Simulation summary

* NiTeS in P3m1, #156, two-dimensional crystal, 2 ML: HSE06+D3(BJ) theoretical band gap 0.0 eV
* MgRh2Si in Cmcm: MGGAC theoretical band gap 0.0 eV